compound; space group; method; result
rhombohedral lutetium oxychloride (LuOCl); #166; HSE06 hybrid DFT; theoretical band gap 6.06 eV
Mo(100)|MgO|MnO at −1.2% strain; -; PBE; "work function 2.62 eV; ordering energy 65.6 meV; film's stress 2.26 N/m; work of separation 2.12 J/m²"